DFT results

ordered Ag₃In₀.₂₅Al₀.₇₅ (P4/mmm), neutral Ag vacancy defect (VAg) (site 1 of 5), 32-atom simulation cell, with respect to the elemental phases by r2SCAN+D4+SOC (remark: doubtful: it includes the strain energy of another functional's geometry) -> defect formation enthalpy ΔHf 0.7 eV
ordered In₀.₇₅Al₀.₂₅P (R-3m), (11-20) facet, d_slab = 7.6 Å by DFT (PBEsol) -> electronic DOS in a window of about ±0.2 eV centered on the Fermi energy 0.379 states/eV per atom